Simulation summary

| Crystal | Symmetry | System | Theory | Vacuum work function [eV] |
|---|---|---|---|---|
| TiPd6In | P4/mmm | (101) surface, ending in 2 Pd over TiPd | DFT-r2SCAN | 4.3 |
| Zr5S8 | R-3m | (10-11) surface, ending in half a plane of S over 2 Zr | DFT-r2SCAN | 5.4 |